| Crystal | Symmetry | System | Method | Remark | Result | experiment |
|---|---|---|---|---|---|---|
| DyPtAs | P6₃/mmc | - | r2SCAN meta-GGA | - | bulk modulus B 125 GPa | - |
| NdCoGaH | P4/nmm | (102) surface | r2SCAN meta-GGA | - | E_surf 1.18 J/m2 | - |
| ScHfN₂(10-14) | R-3m | - | PET-MAD, on structures that it relaxed and DFT didn't | on (10−14), next to Hf and N | energy barrier for dissociating gaseous H₂ on the surface from a machine learning force field (MLFF), with structures optimised by the same model 0.74 eV; activation energy for H₂* dissociation (ML potential energies and geometries) 0.81 eV; MLIP transition-state energy for H₂ dissociation on MLIP-relaxed structures 0.74 eV; machine-learned force field (MLFF) energy of side-by-side H₂ dissociation products at MLFF-optimized geometries 0.57 eV | - |
| AlB2-type zirconium diboride(10-11) | - | - | r2SCAN meta-GGA | on (10−11), O next to Zr, H to B and Zr | dissociation barrier of adsorbed H₂O (r2SCAN) 0.36 eV; r2SCAN energy of H₂O fragments coadsorbed on neighboring sites -1.92 eV; DFT-r2SCAN transition-state energy for bond cleavage in H₂O -0.487 eV | - |
| AgCdInSe₃ | Cm | - | a search for surface states (r2SCAN+rVV10) | may differ on a face or cut of like energy | calculated extent of unoccupied surface states into the band gap 0.00 eV; calculated extent of occupied surface states into the band gap 0.00 eV; calculated portion of the bandgap spanned by surface states 0.00 eV | - |
| BaSiO₃ (barium metasilicate) | P2₁/c | - | HSE06 hybrid DFT | - | calculated energy band gap 6.49 eV | - |
| CaSe₂O₅ (calcium diselenite) | Pbca | (021) face | r2SCAN meta-GGA | - | E_surf 0.49 J/m2 | - |
| Sr₂SbCl | R-3m | - | HSE06 hybrid DFT | - | magnetic moment per atom 0.00 μB per atom | - |
| ScAsS | Pnma | - | r2SCAN meta-GGA | - | shear elastic modulus 62 GPa; E 152 GPa | - |
| PdRh2Se4 | C2/m | neutral Se vacancy | r2SCAN meta-GGA | - | ΔM_tot per vacancy 0.00 μB | - |
| CsK₄CuAs₂ | P6₃/mmc | - | r2SCAN+rVV10 | - | V/N 33.9 Å^3/atom | - |
| Ni₂O₃ (nickel(III) oxide) | R-3c | (01-12) face | r2SCAN meta-GGA | - | energy of adsorption of COOH (r²SCAN meta-GGA) -2.39 eV; energy of adsorption of HCOO (r²SCAN meta-GGA) -0.88 eV; adsorption energy of COOH relative to that of HCOO at the r²SCAN level -1.507 eV | - |
| W₂C (ditungsten carbide) | Pbcn | - | r2SCAN meta-GGA | - | calculated energy band gap 0.00 eV | band gap = 0 eV (orthorhombic, metallic, no gap) |
| Al7AsTe16O44 | P1 | - | r2SCANh | - | enthalpy of formation -1.62 eV atom⁻¹ | - |
| SrSm₂Mo₄O₁₆ | C2/c | - | HSE06 hybrid DFT | 4f levels left out | calculated energy band gap 4.92 eV | - |
| Ga₂Se₅ | C2/m | - | r2SCAN meta-GGA | - | ion-clamped dielectric constant (r²SCAN) 8.78 | - |
| MoMn₂B₄(015) | Immm | - | r2SCAN meta-GGA | - | E_surf 2.25 J/m2 | - |
| NiZn₆ | Cmcm | - | r2SCAN meta-GGA | - | enthalpy of formation -0.11 eV atom⁻¹ | - |
| Lu₃Ge₄(114) | Cmcm | - | r2SCAN meta-GGA | - | E_surf 1.09 J/m2 | - |
| YSc₃O₆ | Ia-3 | - | a search for surface states (r2SCAN) | - | calculated portion of the bandgap spanned by surface states 0.36 eV; calculated extent of occupied surface states into the band gap 0.36 eV; calculated extent of unoccupied surface states into the band gap 0.00 eV | - |
| hexagonal antiperovskite Ba₃SbN(10-11) | - | - | r2SCAN+rVV10 | may be polar | E_surf 0.65 J/m2 | - |
| TaRhGa | Pnma | - | r2SCAN meta-GGA | - | crystallographic density D_x 12.67 g cm⁻³; formation energy with respect to competing phases 120 meV per atom; atomisation energy per atom 5.89 eV atom⁻¹; DOS at E_F 0.58 per eV per atom | - |
| TlScO₂(001) | Pmmn | - | HSE06, as a correction to r2SCAN+rVV10 | - | IP (HSE06, most stable facet) 4.69 eV; HSE06 electron affinity 3.63 eV | - |
| NaV3O8 | P21/m | - | r2SCAN meta-GGA | - | enthalpy of formation -2.48 eV atom⁻¹ | - |
| Sr₂AgZn₇ | P-4m2 | - | r2SCAN+rVV10 | - | V/N 20.1 Å^3/atom | - |
| Mo₃Al₂Si₄ | C2 | - | r2SCAN meta-GGA | - | lowest E_f (antisite pair) 0.04 eV | - |
| Co7InN2 | Fm-3m | neutral N vacancy | r2SCAN meta-GGA | - | ΔM_tot per vacancy -0.17 μB | - |
| ZnNi3B4O10 | P1 | neutral O vacancy | r2SCAN+U | - | ΔM_tot per vacancy 0.00 μB | - |
| U2Pt2Sn | P42/mnm | - | r2SCAN meta-GGA | - | enthalpy of formation -0.83 eV atom⁻¹ | - |
| ordered Sr₀.₇₅Ca₀.₂₅HfO₃ | Pm | - | PBE0 | - | PBE0 band gap 6.66 eV | - |
| LiBaGe2 | Pnma | - | r2SCAN+rVV10 | - | bulk modulus B 41 GPa | - |
| SrPd₂Al | Pmmn | - | r2SCAN meta-GGA | - | crystallographic density D_x 6.15 g cm⁻³; formation energy with respect to competing phases 9 meV per atom; atomisation energy per atom 4.18 eV atom⁻¹; DOS at E_F 0.32 per eV per atom | - |